r²SCAN run on Ge at the Σ13 symmetric tilt grain boundary of bcc Mo with boundary plane (510) and tilt axis [001], Mo substitutional site, 2.2 Å off the boundary plane, 1 solute/0.76 nm² (remark: this method missed its lab check) finished: E_seg relative to a substitutional site in bulk Mo (negative if bound) = -0.56 eV